DFT results

1. rhombohedral Sr2ZnAl (R3m, rhombohedral): r2SCAN+rVV10 log moment slope with log volume -1.67, hydrostatic bulk modulus 19.9 GPa
2. orthorhombic TiV2Cr (Immm, orthorhombic): r2SCAN log moment slope with log volume 5.96, hydrostatic bulk modulus 96.6 GPa
3. triclinic MgMn5O9F (P1, triclinic): r2SCAN+U log moment slope with log volume 0.10, hydrostatic bulk modulus 59.1 GPa
4. tetragonal Ti2VFe (P4/mmm, tetragonal): r2SCAN log moment slope with log volume 2.32, hydrostatic bulk modulus 147 GPa